| Crystal | Space group | Method | Result |
|---|---|---|---|
| CsKZrS3 | C2/c | HSE | theoretical minimum direct band gap 3.12 eV; theoretical band gap including spin-orbit coupling 3.00 eV |
| C16H17N | P21 | HSE | theoretical minimum direct band gap 4.98 eV; theoretical band gap including spin-orbit coupling 4.98 eV |
| TlIn4Cl5 | I4/m | HSE | theoretical minimum direct band gap 1.98 eV; theoretical band gap including spin-orbit coupling 1.91 eV; theoretical lowest direct bandgap including spin-orbit interaction 1.91 eV |
| MgGa2Br2Cl6 | P-3 | HSE | theoretical minimum direct band gap 4.77 eV; theoretical band gap including spin-orbit coupling 4.57 eV |
| KRuHCl6 | P-1 | HSE | theoretical minimum direct band gap 1.71 eV |
| Na3Mg2NpSe6 | C2/m | HSE | theoretical minimum direct band gap 1.38 eV |
| Tl2TaCl4F2 | C2/m | HSE | theoretical minimum direct band gap 2.16 eV |
| ZnIr2Te4 | Fd-3m | HSE | theoretical minimum direct band gap 1.40 eV; theoretical band gap including spin-orbit coupling 0.69 eV; theoretical lowest direct bandgap including spin-orbit interaction 1.12 eV |